DFT results

ε-Ag2V4O11; HSE06, of the electrons alone, at long wavelengths; birefringence magnitude: 0.195; real part of the refractive index: 2.250